Within r²SCAN+rVV10, As substituting for Se (site 3 of 5) in monoclinic Ge₈SSe₇ (Pm) (1 of 14 replaced) is found to have an a-axis lattice constant of 4.549 angstrom, a length of lattice vector b of 7.489 angstrom, a cell parameter along the c axis of 10.82 angstrom, an avg. dopant–NN distance (3 neighbors) of 2.512 angstrom and a relative change in volume per atom of -1.280 %.
monoclinic YSc₂InN₄ (yttrium scandium indium nitride) (C2/m) was studied in DFT (r2SCAN), where its a-axis lattice constant equals 10.37 angstrom, its length of lattice vector b equals 4.656 angstrom and its cell parameter along the c axis equals 9.320 angstrom.
Within DFT (PBEsol), Sb substituting for Ge (site 5 of 7) in orthorhombic Ge₇C (Imm2) (1 of 28 replaced) is found to have an a-axis lattice constant of 3.863 angstrom, a length of lattice vector b of 25.06 angstrom, a cell parameter along the c axis of 6.628 angstrom, a ⟨dNN⟩ at the dopant site of 2.246 angstrom and a relative change in volume per atom of 1.787 %.
Within DFT (r2SCAN), Mo substituting for Bi (site 2 of 2) in rhombohedral BaBiO3 (R-3) (1 in 6) is found to have an a-axis lattice constant of 6.198 angstrom, a cell parameter along the c axis of 14.88 angstrom, an avg. dopant–NN distance (6 neighbors) of 1.928 angstrom and a relative change in volume per atom of -0.488 %.
Within DFT (r2SCAN), Mg substituting for Na in NaLiZnO2 (P3m1) (1 in 9) is found to have an a-axis lattice constant of 3.286 angstrom, a cell parameter along the c axis of 5.712 angstrom, an avg. dopant–NN distance (9 neighbors) of 2.377 angstrom and a relative change in volume per atom of -0.139 %.
Ru substituting for Mo in powellite (MoCaO₄) (1 of 4 replaced) was studied in DFT (r2SCAN), where its a-axis lattice constant equals 5.228 angstrom, its cell parameter along the c axis equals 11.42 angstrom, its avg. dopant–NN distance (4 neighbors) equals 1.781 angstrom and its relative change in volume per atom equals -0.080 %.
Mn substituting for Ti in cubic Ti₄As₃ (titanium arsenide) (I-43d) (1 of 16 replaced) was studied in DFT (r2SCAN), where its a-axis lattice constant equals 7.669 angstrom, its avg. dopant–NN distance (9 neighbors) equals 2.732 angstrom and its relative change in volume per atom equals 0.291 %.
tetragonal MoRu₂Si (molybdenum ruthenium silicide) (P4/mmm) was studied in DFT (r2SCAN), where its a-axis lattice constant equals 2.860 angstrom, its cell parameter along the c axis equals 6.563 angstrom, its volumetric mass density equals 10.09 g/cc, its average nearest-neighbor distance equals 2.543 angstrom and its shortest interatomic distance equals 2.478 angstrom.
Within DFT (r2SCAN), YZr3C2S2 (P3m1) is found to have an a-axis lattice constant of 3.483 angstrom and a cell parameter along the c axis of 12.41 angstrom.
Within DFT (r2SCAN), B substituting for C in hexagonal CaC₆ (calcium carbide) (P6₃/mmc) (x_B = 8.33%) is found to have an a-axis lattice constant of 4.383 angstrom, a cell parameter along the c axis of 8.897 angstrom, an avg. dopant–NN distance (3 neighbors) of 1.512 angstrom and a relative change in volume per atom of 1.706 %.
Within DFT (r2SCAN), Si substituting for Al (site 1 of 4) in monoclinic Al₄In₄As₅Sb₃ (Cm) (x_Si = 12.5%) is found to have an a-axis lattice constant of 28.02 angstrom, a length of lattice vector b of 4.320 angstrom, a cell parameter along the c axis of 7.412 angstrom, an avg. dopant–NN distance (4 neighbors) of 2.504 angstrom and a relative change in volume per atom of 0.102 %.
Within DFT (r2SCAN), Ag substituting for Cu in orthorhombic CdCu₂GeSe₂Te₂ (Fmm2) (x_Ag = 12.5%) is found to have an a-axis lattice constant of 8.476 angstrom, a length of lattice vector b of 8.542 angstrom, a cell parameter along the c axis of 11.59 angstrom, an avg. dopant–NN distance (4 neighbors) of 2.679 angstrom and a relative change in volume per atom of 1.566 %.
CaMg4Sn3 (P4/mmm) was studied in DFT (r2SCAN), where its a-axis lattice constant equals 4.730 angstrom and its cell parameter along the c axis equals 9.496 angstrom.
Within DFT (r2SCAN), Ga substituting for Si (next to 3 Hf and 6 Pt) in monoclinic Hf₃Pt₄Si₄ (hafnium platinum silicide) (C2/m) (1 of 12 replaced) is found to have an a-axis lattice constant of 7.883 angstrom, a length of lattice vector b of 13.01 angstrom, a cell parameter along the c axis of 4.002 angstrom, an avg. dopant–NN distance (9 neighbors) of 2.673 angstrom and a relative change in volume per atom of 0.490 %.
Within DFT (r2SCAN), monoclinic RuFeP₄ (ruthenium iron phosphide) (P2/m) is found to have an a-axis lattice constant of 5.023 angstrom, a length of lattice vector b of 2.820 angstrom and a cell parameter along the c axis of 5.772 angstrom.
Within DFT (r2SCAN), rhombohedral Sc-Pd-Ag-In compound Sc₄Pd₂AgIn (R-3m) is found to have an a-axis lattice constant of 4.788 angstrom, a cell parameter along the c axis of 23.53 angstrom, a volumetric mass density of 6.562 g/cc, an average nearest-neighbor distance of 2.883 angstrom and a shortest interatomic distance of 2.847 angstrom.